Computed values

1. heavily P-doped In2O3 (Ia-3) with 3.12% substitution on the In sublattice (9.5×10²⁰ cm⁻³), uncharged dopants in a regular array, each next to 6 oxygen atoms, r2SCAN lattice as before doping, point symmetry 2 at the dopant, SOC ignored: HSE06 on r²SCAN geometries (remark: this method missed its lab check) theoretical electron-induced band gap change in the pristine host (jellium model, equal carrier density) -0.215 eV, upward shift of the absorption onset energy (pristine host, same electron density, uniform neutralising background) 1.595 eV, m*_opt (undoped host + jellium, same electron concentration) 0.426 m₀, unscreened ħω_p (undoped host, same electron count, jellium background) 2.48 eV